HSE06+D3(BJ) run on ordered WS1.5Te0.5 (Pm) finished: calculated band gap Eg = 1.20 eV
SevenNet-0 (machine-learned potential) run on MgCu2SiS3Se (Cm) finished: frequency of the lowest Γ-point optical mode (negative values denote imaginary frequencies) = 70.46 cm^-1
r2SCAN run on Hf2SiO (P63/mmc), +0.5% equibiaxial strain in (0001) finished: strain component in the direction normal to (0001) = -0.485 %
HSE06 run on TiAg2Al (Fm-3m) finished: bulk modulus = 123 GPa
TM run on Ti2AgAl3 (Cmmm), +0.75% equibiaxial strain in (010) finished: calculated band gap Eg = 0.00 eV
r2SCAN+D3(BJ)-ATM run on Li5AgH4At2 (C222) finished: calculated band gap Eg = 2.14 eV
PBEsol run on Y2SbTe (R-3m) (remark: without LO-TO splitting) finished: top zone-centre optical mode = 183 cm^-1
PET-OMat-S (machine-learned potential) run on ScZr2MgN (P4/mmm), +2.4% equibiaxial strain in (001), other strain components zero finished: elastic strain energy = 18.18 meV per atom, average in-plane normal stress (+ tensile, − compressive) = 6.223 GPa
HISS run on CdB2ZrS3O3 (P1) finished: transverse sound velocity vt of the polycrystalline aggregate = 2.508 km s⁻¹, elastic Debye temperature θD = 319.7 K
PET-OMat-S (machine-learned potential) run on CaScRh2 (P4/mmm) finished: frequency of the lowest Γ-point optical mode (negative values denote imaginary frequencies) = 110.3 cm^-1
SevenNet-l3i5+D3(BJ) (machine-learned potential) run on half-Heusler ScPdSb (F-43m) finished: average volume per atom = 20.8 Å^3/atom
PBEsol run on AgCuAl2 (I-4m2), cell parameters taken from AgCuZn2 finished: D(E) averaged from about 0.2 eV below to about 0.2 eV above EF = 0.348 states/eV per atom, average electron speed at the Fermi level = 9.008 10⁵ m/s, isotropically averaged Drude plasma energy = 7.814 eV, in-plane Drude plasma frequency = 8.123 eV, unscreened plasma frequency along c = 7.155 eV, product of resistivity and electron mean free path, averaged over directions = 8.261 10⁻¹⁶ Ω m²
HSE06 run on VMoWS4 (Cm) (remark: not the ground state) finished: calculated band gap Eg = 0.00 eV
HSE06 run on ordered In0.4Al0.6As0.4Sb0.6 (R3m), -3% equibiaxial strain in (0001) finished: frequency of the lowest Γ-point optical mode (negative values denote imaginary frequencies) = 35.30 cm^-1
r2SCAN run on Li2MgCdBiSb (Pmm2), applied [001]–[100] shear of +1.8% finished: elastic strain energy = 0.739 meV per atom, σ_shear = 0.516 GPa
HSE06 run on ordered Mg0.25Cd0.5Zn0.25Te (R3m) finished: frequency of the lowest Γ-point optical mode (negative values denote imaginary frequencies) = 26.08 cm^-1
PBEsol run on SrSn2Sb2 (R-3m) finished: formation energy from the elements = -0.34 eV/atom
PET-OMat-S (machine-learned potential) run on SrPdCu4 (P-6m2) (remark: without LO-TO splitting) finished: top zone-centre optical mode = 230 cm^-1
HSE06 run on CuGePAs (R3m) finished: calculated band gap Eg = 0.00 eV
HSE06 run on Ba4P2O (Cmce), -0.5% equibiaxial strain in (001) finished: calculated band gap Eg = 1.64 eV
PBEsol run on Zr2MoPd (P4/mmm), cell parameters taken from Ti2MoPd (remark: without LO-TO splitting) finished: top zone-centre optical mode = 288 cm^-1
HSE06+D3 run on TeS2 (R-3m), uniaxial strain ∥ [11-20]: +2.4% finished: calculated band gap Eg = 0.56 eV
r2SCAN run on LaScNi2Al2 (P-3m1) finished: formation energy from the elements = -0.52 eV/atom
PBEsol run on Sn4Ge3Pb2Si (R3m) (remark: doubtful: the cell and its end members may not have kept one structure) finished: energy of mixing ΔE_mix (reference states: Sn4Ge3Si3 and Sn4Ge3Pb3, both in space group R3m) = 50.90 meV per atom